Simulation summary

Compound & Symmetry & Functional & Calculated energy band gap [eV] \\
\hline
F12In2OZr3 & R-3m & HSE06 & 4.28 \\
O12PaTl4U3 & Im-3m & r²SCAN+U & 2.40 \\